Calculated properties

r²SCAN gives Al3Sc (space group Pm-3m) (L12 structure, in uniaxial strain normal to (110), lateral lattice held) (remark: past the first instability in r2SCAN) an interatomic distance of the most elongated Al-Sc neighbor pair at 24% strain in tension of 3.580 angstrom, an interatomic distance of the most elongated Al-Sc neighbor pair at 27% strain in tension of 3.666 angstrom, an interatomic distance of the most elongated Al-Sc neighbor pair at 30% strain in tension of 3.753 angstrom, an interatomic distance of the most elongated Al-Sc neighbor pair at 33% strain in tension of 3.840 angstrom, an interatomic distance of the most elongated Al-Sc neighbor pair at 36% strain in tension of 3.926 angstrom and an interatomic distance of the most elongated Al-Sc neighbor pair at 39% strain in tension of 4.013 angstrom.